{"formula": "ScInN2", "sg": "Pmc2_1", "xc": "G0W0 with the Bethe-Salpeter equation (from r2SCAN)", "lowest G₀W₀-BSE excitation energy at Q = 0 [eV]": 3.01, "calculated excitonic binding energy entering the optical bandgap [eV]": 0.17}